DFT results

[r²SCAN] Ti in P63/mmc, Pd on Ti's site (remark: not checked against measurements): Pd defect formation energy (reference: elemental bulk Pd) = -0.83 eV